With HSE06 (partly with r2SCAN force constants) + T-matrix and Boltzmann transport, we obtain for H on C's site in 4H-SiC in P63mc (4H polytype, quasi-cubic (k) C site, charge +1, H relaxed off the site, no free-carrier scattering, 1e20 defects/cm³, averaged over directions) (remark: the same calculation in r2SCAN missed its lab check on dopants that give free carriers; the defect's scattering is probably a little low; from a small supercell, whose images affect the defect strongly; rough, as an atom is too loosely held to be harmonic) a lattice thermal conductivity at 300 K (free paths limited by boundaries to 20 nm) of 23.8 W/(m K), a lattice thermal conductivity at 300 K (free paths limited by boundaries to 100 nm) of 45.8 W/(m K) and a lattice thermal conductivity at 300 K (free paths limited by boundaries to 1000 nm) of 66.9 W/(m K).